Computed values

According to r2SCAN0, cubic HfOS (P2$_1$3) has a theoretical VBM–CBM gap of 5.0 eV.
According to MACE-MPA-0 (machine-learned potential), monoclinic Ti$_3$W$_9$Al$_4$ (C2) (under biaxial strain of -0.8% in the (001) plane) has an average volume per atom of 15 Å³ per atom.
According to PET-MAD-S 1.6 (machine-learned potential), rhombohedral MgZnSe$_2$ (R$\bar{3}$m) (under 1 GPa) has an average volume per atom of 19 Å³ per atom.
At the DFT (PBEsol) level, BaAlGeH (P3m1) (-0.75% uniaxial strain along [0001]) (remark: doubtful) shows an average high-frequency dielectric constant of 15.53 and a direction-averaged n(0) of 3.941.